Simulation summary

According to HISS, orthorhombic MgRuGa [Amm2, #38] has a density of states within about 0.2 eV of the Fermi energy of 0.255 states/eV per atom.
According to OFR2, monoclinic Ti₃Se₄Te₂ [C2/m, #12] (same cell size and shape as Hf₃Se₄Te₂) has a density of states within about 0.2 eV of the Fermi energy of 0.387 states/eV per atom.
At the DFT-PBEsol level, monoclinic LiSc₂RuO₆ [C2/m, #12] shows a density of states within about 0.2 eV of the Fermi energy of 0.143 states/eV per atom, a spin polarization near the Fermi level of -29.33 % and a maximum atom-resolved spin moment of 1.871 μ_B.
According to v2-sregTM, B2 TiRu [Pm-3m, #221] ([111] axis strained uniaxially by +1.5%) has a density of states within about 0.2 eV of the Fermi energy of 0.244 states/eV per atom and a Fermi-surface average of vF of 7.113 10⁵ m/s.
At the HSE06+D3(BJ) level, 1T-silicon ditelluride (remark: doubtful: the k-mesh, or the interpolation on it, may be too coarse) shows a density of states within about 0.2 eV of the Fermi energy of 0.309 states/eV per atom and a Fermi-surface average of vF of 5.612 10⁵ m/s.
According to r²SCAN-L, HfTaSnSe6 [Cm] (at 1.5 GPa) has a density of states within about 0.2 eV of the Fermi energy of 0.241 states/eV per atom.
At the DFT-PBEsol level, Nb7Ge [I4/mmm] shows a density of states within about 0.2 eV of the Fermi energy of 1.096 states/eV per atom.
According to hybrid DFT (HSE06), monoclinic Ag₅In₃ [C2/m, #12] (remark: doubtful: the cells may differ in a second way, such as a distortion that only some of them made, so their differences needn't come from the stated change) has a density of states within about 0.2 eV of the Fermi energy of 0.247 states/eV per atom.